First-principles data

| Compound | Symmetry | Case | Method | Remark | Result |
|---|---|---|---|---|---|
| the gas-phase ion-pair formation e⁻ + Cu(allyl) → Cu⁻ + allyl⁺ + e⁻ | - | - | ωB97M-V//ωB97X-D3(BJ) | not checked against measurements | thermochemical threshold energy at 0 K 8.71 eV |
| zinc blende GaP | - | Ga-site Cu, defects of charge -2 at 1 × 10²⁰ cm⁻³, no scattering by free electrons or holes | PBEsol (partly with r2SCAN force constants) + T-matrix and Boltzmann transport | the same calculation in r2SCAN missed its lab check on dopants that give free carriers; the defect's scattering is probably a little low; the change in the bonds probably reaches beyond the atoms calculated | mean phonon-defect scattering rate from the force-constant change alone (0.5 THz) 0.0036 ns⁻¹; mean phonon-defect scattering rate from the force-constant change alone (1 THz) 0.063 ns⁻¹; mean phonon-defect scattering rate from the force-constant change alone (1.5 THz) 0.45 ns⁻¹; mean phonon-defect scattering rate from the force-constant change alone (2 THz) 2.4 ns⁻¹; mean phonon-defect scattering rate from the force-constant change alone (3 THz) 16 ns⁻¹ |
| amorphous In-Ga-Zn oxide (In:Ga:Zn = 5:1:6) | - | In atom (neighbours O at 2.13, 2.22, 2.25, 2.26 and 2.31 Å; H at 1.89 Å; nearest metal Zn at 3.15 Å; 1.89 Å from the defect) at interstitial H (charge -1; as H on metal; nearest metals In at 1.9 Å, In at 2.0 Å, In at 2.2 Å, Zn at 2.9 Å and In at 3.5 Å) | LAK on r2SCAN geometries | such values missed their lab check, which had only other elements; a learned potential made the glass; usually not the lowest form at this charge; includes a lasting rearrangement of the glass | quadrupole coupling C_Q of ¹¹⁵In -170 MHz; field-gradient asymmetry η 0.11 |
| gas-phase ion-pair formation e⁻ + Ru(CO)3(py) → Ru(CO)3⁻ + pyridine⁺ + e⁻ | - | py: pyridine | ωB97M-V//ωB97X-D3(BJ) | not checked against measurements | thermochemical threshold energy at 0 K 9.07 eV |
| CH$_4$ adsorbed on the Hf/N-terminated HfN(100) surface | - | - | detailed balance with unit sticking on rev-vdW-DF2 | this method missed its lab check on binding energies; the program warned about an electronic state | log10 of the desorption rate constant in s⁻¹ (200 °C) 11.9; log10 of the desorption rate constant in s⁻¹ (300 °C) 12.1; log10 of the desorption rate constant in s⁻¹ (400 °C) 12.2 |
| C54 TiSi$_2$ | No. 70 | Ti-site Al | DFT (PBEsol) | not checked against measurements | change in formation energy at a hydrostatic volume change of -1.5% 20 meV; change in formation energy at a hydrostatic volume change of +1.5% -23 meV; change in formation energy at -2% biaxial strain in the (001) plane -50 meV; change in formation energy at +2% biaxial strain in the (001) plane -16 meV; change in formation energy at -1% strain under uniaxial stress along [100] -25 meV; change in formation energy at +1% strain under uniaxial stress along [100] 16 meV |
| freestanding (010)-oriented HfO$_2$ thin film 6 cation layers thick, cut from the ferroelectric orthorhombic Pca2_1 phase | - | bulk P along [001], NH-substituted surfaces (2 O replaced per 26 Å² on each) | r2SCAN+rVV10 | not checked against measurements | change from the bulk in the spacing between cation layers 1 and 2 (counted from the surface, mean of both faces) 0.9 %; change from the bulk in the spacing between cation layers 2 and 3 (counted from the surface, mean of both faces) 0.0 %; change from the bulk in the spacing between cation layers 3 and 4 (counted from the surface, mean of both faces) 0.2 % |
| short-circuited Ni(111)/wurtzite GaN(0001)/Ni(111) capacitor | - | idealized single-domain stack with sharp interfaces, film of 8 cation planes, its in-plane lattice imposed on cubic close-packed Ni | PBEsol with a finer k-mesh on r2SCAN+rVV10 geometries | the same calculation in r2SCAN+rVV10 missed its lab check; includes any change in the interface's bonding | change in the electron barrier on polarization switching (pointing away from the electrode minus toward it) -0.49 eV |